LaCl₃ (10-10), reaction La(DME)* + 3 Cl* → La vacancy + LaCl3(DME)(g) (DME = 1,2-dimethoxyethane) at a top La atom (originally bonded to 8 Cl), 1.96 nm² slab cell / rev-vdW-DF2//r2SCAN+rVV10 (remark: not checked against measurements) / desorption energy of the etch product 3.94 eV
CoF₂ (110), reaction Co(CH3)* + F* → Co vacancy + CoF(CH3)(g) at a top Co atom (originally bonded to 5 F), 1.25 nm² slab cell / r2SCAN+rVV10 (remark: not checked against measurements) / desorption energy of the etch product 3.63 eV